[HSE06@PBE] Br2NbSSe in C2/m, monoclinic, substitutional As on the S site, 1 out of 6: computed gap between filled and empty levels = 0.980 eV, net spin moment of the cell = 1 μB, largest spin moment on one atom = 0.305 μB
[DFT-PBE] lacunar spinel GaSe8Ta4, neutral Se vacancy (4-fold site), relative to the pure elements, supercell of 26 atoms (remark: doubtful: it includes the strain energy of another functional's geometry): defect formation energy = 2.55 eV
[DFT-PBE] CaCrO6ReSr in F-43m, cubic (remark: doubtful: the cell and its end members may not have kept one structure): energy of mixing from Sr2CrReO6 and Ca2CrReO6 in the Fm-3m structure = 2.386 meV/atom
[DFT-PBEsol] Al2GaInO6 in Cm, monoclinic: volume = 10.9 Å³ per atom
[PET-MAD-S 1.6 (machine-learned potential)] CN2Nb2Ta in P3m1, trigonal, substitutional Bi on the Nb site (next to 6 N), 1 out of 8: substitution energy = 6.88 eV
[PBE+D3(BJ)] HfSSe in P3m1, trigonal, 2D sheet, 1L: hole mass (harmonic mean over directions) = 0.205 m_e
[HSE06@PBE] WMoSeTe3 in P3m1: computed widest gap near the Fermi level = 1.088 eV, computed gap between filled and empty levels = 1.088 eV
[MACE-MPA-0+D3(BJ) (machine-learned potential)] Hf2ZrSe6 in C2/m, sheet, 1 layer: cleavage energy = 0.43 J/m²